* Cs2K7O3I3 [P4/mmm]: r²SCAN static dielectric constant ε0 10.5
* monoclinic Fe1 O6 Pb2 V1 [Cm]: r²SCAN+U largest atomic magnetic moment 3.75 Bohr magnetons, saturation magnetisation μ_0M_s 0.00 T, lowest energy among non-FM spin configurations, referenced to FM -78.5 meV per magnetic atom
* orthorhombic Mg1 P2 Sr2 [Cmc21]: r²SCAN+rVV10 Fröhlich electron–LO-phonon coupling constant α for the conduction band 0.96, binding energy of the large electron polaron 34.4 meV, hole Fröhlich coupling constant α 1.31, Fröhlich polaron binding energy for holes 47.6 meV, ⟨ħω_LO⟩ 36 meV, static dielectric constant ε0 in the Fröhlich polaron model 13.5
* Sr2H2IBr [P4mm]: r²SCAN+rVV10 maximum electromechanical coupling coefficient k_t² 0.2 %, piezoelectric charge coefficient d33 along the direction of its maximum 3.6 pC/N, maximum longitudinal piezoelectric stress coefficient 0.10 C/m2, max. clamped-film piezoelectric constant e31,f 0.15 C/m2, maximum piezoelectric voltage constant g33 41.5 mV m/N, max. harvester FoM e31,f²/ε 0.3 GPa
* rhombohedral platinum cobaltate (CoPtO2) [R-3m]: PBEsol phonon contribution to the resistivity at room temperature along the best-conducting axis 2.70 μΩ·cm, electrical resistivity anisotropy ratio (max/min) 922.89, electron-phonon resistivity at 77 K in the Ziman approximation 0.68 μΩ·cm, phonon-limited TCR at room temperature 0.36 % per K, Drude scattering time τ at room temperature 56.7 fs, unscreened plasma energy ħω_p calculated with the PBEsol functional 4.62 eV
* rhombohedral Al5 H4 Li5 Zn2 [R-3m]: r²SCAN+rVV10 majority-minus-minority spin polarisation of the current 0.0 %, √⟨v_F²⟩ 9.62 10⁵ m/s, smallest principal value of the plasma frequency tensor 0.76 eV, resistivity–mean free path product 16.1 10⁻¹⁶ Ω m², best-axis resistivity scaling figure of merit ρ0 × λ 10.9 10⁻¹⁶ Ω m², resistivity times electron mean free path along the axis where the product is largest 450.1 10⁻¹⁶ Ω m²
* rhombohedral Pb1 S2 Ti1 [R-3m]: PBEsol heat of formation -1.07 eV per atom
* zircon-type ZrSiO4, temperature: 300, grain: 20: Boltzmann equation in r²SCAN average κL at room temperature (BTE, r2SCAN) 21.46 W/(m K), κL (r2SCAN, T = 300 K, grain size 20 nm) 7.4 W/(m K); vs measured: thermal conductivity = 6.1 W/(m K) (zircon, ceramic)
* tetragonal B3 C2 Ni2 Sc2 [I4/mmm]: r²SCAN net spin moment 0.00 Bohr magnetons per atom
* trigonal B1 In4 N3 Ti8 [P-3m1]: r²SCAN+rVV10 heat of formation -1.05 eV per atom
* tetragonal F6 In1 K1 Rb2 [I4/m]: HSE06 calculated smallest direct band-gap energy Eg,dir 7.81 eV
* Cs2MgSiO4 [I-4]: r²SCAN crystallographic density Dx 4.58 g/cm3, E_compound − E_competing phases -26 meV atom⁻¹, cohesive energy per atom 5.02 eV per atom
* tetragonal thallium gallium telluride (TlGaTe2) [I4/mcm]: r²SCAN, of the electrons alone, at long wavelengths birefringence Δn 0.162, index of refraction 3.427
* tetragonal Hg2 Li2 Sr1 [I4/mmm]: PBEsol net spin moment 0.00 Bohr magnetons per atom
* rhombohedral Pt1 Sr2 [R-3m]: PBEsol crystallographic density Dx 5.58 g/cm3, density of states at the Fermi level 0.36 per eV per atom
* KAuTe [Pmma]: r²SCAN+rVV10 frequency of the softest optical mode at the Brillouin-zone center 21 cm⁻¹, highest Γ-point phonon frequency including LO–TO splitting 200 cm⁻¹
* tetragonal Ga3 Ti2 V3 [I4/m]: r²SCAN largest atomic magnetic moment 1.64 Bohr magnetons, saturation magnetisation μ_0M_s 0.00 T, absolute spin polarisation at the Fermi level 0.0 %
* NaCa(CN2)(N3) [P2/m]: r²SCAN crystallographic density Dx 2.10 g/cm3, E_compound − E_competing phases 29 meV atom⁻¹, cohesive energy per atom 4.89 eV per atom
* orthorhombic Al1 Cu1 Mg1 [Pnma]: r²SCAN+rVV10 net spin moment 0.00 Bohr magnetons per atom
* monoclinic F7 N1 Nb1 Ta1 [P21]: r²SCAN+D4 net spin moment 0.00 Bohr magnetons per atom
* trigonal ordered Cd0.5Zn0.5Se [P3m1]: r²SCAN+rVV10 volume 25.3 Å³ per atom
* tetragonal Ni6 Se2 Sn1 [I-4m2]: r²SCAN+rVV10 (remark: the magnetic order is undecided) largest atomic magnetic moment 0.10 Bohr magnetons, saturation magnetisation μ_0M_s 0.03 T, absolute spin polarisation at the Fermi level 6 %, lowest energy among non-FM spin configurations, referenced to FM 0.0 meV per magnetic atom
* tetragonal yttrium diselenide (YSe2) [P4/nmm]: r²SCAN+rVV10 net spin moment 0.00 Bohr magnetons per atom
* cubic manganese tetrafluoride (MnF4) [P4332]: r²SCAN+U crystallographic density Dx 2.66 g/cm3, E_compound − E_competing phases 18 meV atom⁻¹